| Compound | Symmetry | expt. | Theory | Remark | Result |
|---|---|---|---|---|---|
| monoclinic intermetallic Sr2Ag2In3 | C2/m | - | r2SCAN | - | interband part of Im ε(ω) at a photon energy of 0.5 eV 81; interband part of Im ε(ω) at a photon energy of 0.75 eV 46; interband part of Im ε(ω) at a photon energy of 1 eV 36; interband part of Im ε(ω) at a photon energy of 1.25 eV 32; interband part of Im ε(ω) at a photon energy of 1.5 eV 27; interband part of Im ε(ω) at a photon energy of 2 eV 16 |
| triclinic SrH4P2O6 | P-1 | - | HSE06 | - | calculated band-gap energy 8.43 eV |
| Ca2FeAlPO3 | P4/nmm | - | r2SCAN | - | B0 109 GPa |
| monoclinic lanthanum yttrium oxide (LaY3O6) | C2 | - | r2SCAN | - | splitting of the top two valence bands 0.03 eV |
| triclinic C9H11CdClN6O | P-1 | - | r²SCAN+rVV10 | - | C44 7.3 GPa; C55 10.2 GPa; C66 5.2 GPa; C14 3.2 GPa; C15 3.3 GPa; C16 3.3 GPa |
| hexagonal Ca3C3Se | P-6m2 | - | r2SCAN | - | distance between nearest carbon atoms 1.33 Å; NN Ca–C separation 2.35 Å; NN Ca–Se separation 2.96 Å |
| K2CrCl3F | Immm | - | r²SCAN+U | - | effective mass of electrons along the crystallographic b axis 1.6 m_e; electron effective mass along the a axis 2.8 m_e; electron effective mass me* along the c direction 12 m_e |
| tetragonal ordered Ru2ZnSn0.5Ge0.5 | P4/mmm | - | r2SCAN | - | DOS at EF with SOC 0.80 per eV per atom |
| tetragonal intermetallic Zr3Cu4Sn4 | I-42m | - | r2SCAN | - | ΔEf -0.32 eV atom⁻¹ |
| orthorhombic intermetallic Ca2Rh2Zn | Immm | - | r2SCAN | - | ħω_p 4.05 eV; rms electron group velocity at EF 5.56 ×10⁵ m/s; ρ0 × λ 17.7 ×10⁻¹⁶ Ω m²; minimum plasma frequency 3.01 eV; ωp,max 4.78 eV; ρλ product along the best axis 13.7 ×10⁻¹⁶ Ω m² |
| triclinic bismuth nickel chromium oxide (BiNiCrO5) | P-1 | - | r²SCAN+U | - | μ0M 0.11 T |
| tetragonal intermetallic Zr6MoPd | I4/mmm | - | r2SCAN | - | C11 167 GPa; C12 96.1 GPa; C13 84.9 GPa; C33 143 GPa; C44 43.4 GPa; C66 56.1 GPa |
| tetragonal intermetallic YRh2Ga | P4/mmm | - | r2SCAN | - | N_4d(EF) of Y in states/(eV·Y atom) 0.070; N_4d(EF) of Rh in states/(eV·Rh atom) 0.15; N_4s(EF) of Ga in states/(eV·Ga atom) 0.067; N_4p(EF) of Ga in states/(eV·Ga atom) 0.19 |
| cubic rubidium lithium uranium chloride (Rb2LiUCl6) | Fm-3m | - | r²SCAN+U | - | conduction-band effective mass 4.30 m_e |
| triclinic C13H7Cl3O2 | P-1 | - | r²SCAN+rVV10 shifted to the HSE06 gap | - | threshold energy for direct absorption of 1 per micrometer 4.34 eV; calculated absorption onset relative to the band gap 0.09 eV; threshold energy for direct absorption of 10 per micrometer 4.51 eV; optical absorption coefficient for vertical transitions at a wavelength of 589 nm 0.00 per μm; maximum theoretical PV efficiency for a 0.5-micrometer-thick absorber (direct absorption only) 0.0 % |
| cubic intermetallic MgZrPt2 | Fm-3m | - | r2SCAN | - | density of states at the Fermi level 0.50 per eV per atom |
| orthorhombic intermetallic CuAl | Pmmn | - | r2SCAN | - | reflectivity for light of wavelength 450 nm 70 %; reflectivity for light of wavelength 550 nm 68 %; reflectivity for light of wavelength 633 nm 67 %; reflectivity for light of wavelength 650 nm 67 % |
| triclinic Sb4O7 | P-1 | - | r2SCAN | - | C45 -10.2 GPa; C46 7.6 GPa; C56 -3.8 GPa |
| tetragonal intermetallic ZrCoGa2 | I4mm | - | r2SCAN | - | 4p-projected electron count per Ga site in the occupied bands 2.3; occupied Ga 4p band centre relative to EF -3.40 eV |
| Ti4Te5S | C2/m | - | r2SCAN | - | mean interband ε″ (800–2500 nm) 24 |
| orthorhombic La2CuO4 | - | shear modulus 62.92 GPa (ceramic, corrected to zero porosity), Young's modulus 161.1 GPa (ceramic, corrected to zero porosity), density 7.03 g/cm³ (single crystal, annealed in N2), bulk modulus 135 GPa (orthorhombic, powder, neutron diffraction) | r2SCAN | - | shear modulus G 64.8 GPa; Young's modulus 168 GPa; Poisson ratio 0.29; mass density 7.06 g/cm³; bulk modulus (K) 132 GPa; universal anisotropic index 0.41 |
| monoclinic francium osmium chloride (FrOsCl6) | C2/c | - | HSE06 | - | calculated band-gap energy 2.25 eV |
| La5PdGa4 | P4/mmm | - | r2SCAN | - | calculated band-gap energy 0.00 eV |
| orthorhombic cesium yttrium antimonide (Cs3YSb2) | Ibam | - | r²SCAN+rVV10 | - | average Bader charge of Cs 0.70 e; average Bader charge of Y 1.66 e; average Bader charge of Sb -1.87 e |
| monoclinic CsY(SeO3)Cl2 | P2_1/c | - | r²SCAN+rVV10 | - | linear pressure coefficient of Eg -76.7 meV/GPa; calculated volume deformation potential of the band gap aV 1.68 eV; calculated logarithmic volume derivative of the minimum direct bandgap 1.85 eV; bulk modulus (K) 21.9 GPa |
| triclinic EuFeP2O7 | P-1 | - | r²SCAN+U | - | ΔEf -2.64 eV atom⁻¹ |
| rhombohedral intermetallic CaScAu4Al2 | R-3m | - | r2SCAN | - | CIE 1976 lightness 82; CIE a* 4; b* coordinate in CIELAB colour space 8; C* value in CIELAB color space 9 |
| DyUSe4 | C2/m | - | r²SCAN+rVV10 | 4f levels left out | energy above the ground-state hull 65 meV per atom; mass density 6.66 g/cm³; net magnetic moment excluding 4f moments 0.00 μB per formula unit |
| tetragonal intermetallic VRhPt6 | P4/mmm | - | r2SCAN | - | ρλ figure of merit along the worst transport axis 12.5 ×10⁻¹⁶ Ω m² |
| hexagonal GdPdAl | - | - | r2SCAN | - | ρλ figure of merit along the worst transport axis 27.7 ×10⁻¹⁶ Ω m²; charge-current spin polarization Pj 8 % |
| monoclinic magnesium copper silicide (Mg3Cu7Si4) | C2/m | - | r2SCAN | - | width of the energy range where the principal components of Re ε differ in sign 0.00 eV; mean interband ε″ (800–2500 nm) 35 |
| rhombohedral intermetallic Cs3Ag3Bi2 | R-3m | - | r²SCAN+rVV10 | - | ΔEf -0.33 eV atom⁻¹ |